Simulation summary

Calculations on the (010) facet of Sc3TeSe (P21/m) (t_film = 3.9 Å) with HSE06 hybrid DFT yield a theoretical band gap of 0.0 eV. With OFR2, we obtain for a (001) film of Ni4Au2Sn7 (about 8 Å thick (on the ordered crystal's own axes)) a theoretical band gap of 0.0 eV. Calculations on the (100) facet of RhAu8 (I4/mmm) (t_film = 8.6 Å) with HSE06 hybrid DFT yield a theoretical band gap of 0.0 eV. Calculations on K2PtSb2 (Cmcm) with HISS yield a theoretical band gap of 1.3 eV. Calculations on the (001) facet of ordered Sc0.75Al0.25N (Pmmn) (t_film = 12.3 Å) with HSE06 hybrid DFT yield a theoretical band gap of 1.6 eV. Calculations on Co4ZnGa3 (R-3m) with HISS yield a theoretical band gap of 0.0 eV. Calculations on Pb4Sn4S2Te5Se (P2/m) with PBE0 yield a theoretical band gap of 0.9 eV. Calculations on InAlAsSb (Pmn21) with optB86b-vdW yield a theoretical band gap of 0.3 eV. Calculations on the (110) facet of Hf2NbCN2 (I4mm) (t_film = 11.2 Å) with HSE06 hybrid DFT yield a theoretical band gap of 0.0 eV. With mTASK, we obtain for Hf5ZrS2Se10 (P1) a theoretical band gap of 1.5 eV. Calculations on the (110) surface of La3NPSb (P21/m) (11.5 Å film) with HSE06 hybrid DFT yield a theoretical band gap of 0.9 eV. Calculations on VHfNbC3 (P3m1) with HSE06 hybrid DFT yield a theoretical band gap of 0.0 eV. With HSE06 hybrid DFT, we obtain for a (100) thin film of BaPt2Ga2 (roughly 9 Å in thickness, outermost Ga sites occupied by Sn) a theoretical band gap of 0.0 eV. With HSE06 hybrid DFT, we obtain for the (001) surface of Ir8Rh2Co (C2/m) (5.8 Å film) a theoretical band gap of 0.0 eV. Calculations on a (010) thin film of W4B3 (roughly 8 Å in thickness, outermost W sites occupied by Cr) with GGA-PBEsol yield a theoretical band gap of 0.0 eV. Calculations on the (100) facet of CaMgBi (I4/mmm) (t_film = 4.5 Å) with GGA-PBEsol yield a theoretical band gap of 0.2 eV. With r2SCAN meta-GGA, we obtain for the (110) facet of YZrZn2 (P4/mmm) (t_film = 7.2 Å) a theoretical band gap of 0.0 eV. In the lab, bulk LaIrGe (tI12 (LaPtSi), I41md) shows a band gap of 0 eV (a metal, no gap). Calculations on the (001) facet of LaIrGe (P213) (t_film = 9.7 Å) with HSEsol+SOC yield a theoretical band gap of 0.0 eV. With HSE06 hybrid DFT, we obtain for the (001) surface of Ag2In (Cmcm) (7.2 Å film) a theoretical band gap of 0.0 eV. Calculations on Cd3Hg2Se3S2 (Cm) with GGA-PBEsol yield a theoretical band gap of 0.0 eV. With HSEsol, we obtain for Hg2MgCd5Te8 (Pm) a theoretical band gap of 1.0 eV. With sX-LDA, we obtain for the (100) surface of BaCu2HfSe4 (I222) (12.6 Å film) a theoretical band gap of 2.2 eV. Calculations on MnCo3 (I4/mmm) with HSEsol yield a theoretical band gap of 0.0 eV. Calculations on the (010) facet of orthorhombic europous iodide (Pbca) (t_film = 14.8 Å) with HSEsol yield a theoretical band gap of 3.3 eV. Calculations on the (0001) surface of Sr3MnN3 (P63/m) (10.4 Å film) with HSE06 hybrid DFT (remark: doubtful) yield a theoretical band gap of 0.4 eV. With HSEsol, we obtain for LiMoOsAl (F-43m) a theoretical band gap of 0.0 eV. With N12-SX, we obtain for the (010) facet of LiCNS (Pnma) (t_film = 5.4 Å) (remark: doubtful: the cells may differ in a second way, such as a distortion that only some of them made, so their differences needn't come from the stated change) a theoretical band gap of 5.1 eV. Calculations on the (110) facet of LaYNi2Ge4 (Amm2) (t_film = 5.9 Å) with HSE06 hybrid DFT yield a theoretical band gap of 0.0 eV. Calculations on CoRh2Se4 (Fd-3m) with HSE06 hybrid DFT yield a theoretical band gap of 0.0 eV. With HSE06 hybrid DFT, we obtain for the (010) surface of Ag2AsS3 (Imm2) (11.4 Å film) a theoretical band gap of 0.0 eV. With HSE06 hybrid DFT, we obtain for the (110) facet of Nb2RuTe4 (C2/m) (t_film = 10.6 Å) (remark: doubtful) a theoretical band gap of 0.4 eV. Calculations on a sheet of CoCl3 (C2/m) (3 layers) with HSE06 hybrid DFT yield a theoretical band gap of 3.4 eV.